Within LAK on r2SCAN geometries, an O atom (bonded to 2 In and 1 Ga; 2.23 Å from the defect) at interstitial H (charge +1; as a hydroxyl; nearest metals Ga at 2.4 Å, Ga at 2.7 Å, Zn at 2.7 Å, Ga at 2.8 Å and Ga at 3.2 Å) in amorphous InGaZnO4 (remark: such values missed their lab check; a learned potential made the glass; includes a lasting rearrangement of the glass) is found to have a NQCC C_Q for ¹⁷O of 4.68 MHz.